formula	case	functional	remark	energy of the transition state relative to the neutral passivated site alone and H2O in the gas [eV]
SiO2 on Si(001)	Si dangling bond (backed by three Si, a centre of the Pb family) near the interface, 0.9 Å into the Si from interface 1, total charge 0, reaction: Si-F + H2O → Si-OH + HF	HISS	one path at one site in one model; not checked against measurements	1.39
trivalent Si center back-bonded to two N atoms and one O atom near the Si(001)/Si$_4$O$_5$N$_2$ interface	1.9 Å into the amorphous Si4O5N2 from interface 1, total charge 0, reaction: Si-Cl + H2O → Si-OH + HCl	HISS	one path at one site in one model; more than one step, with one saddle converged; not checked against measurements	1.63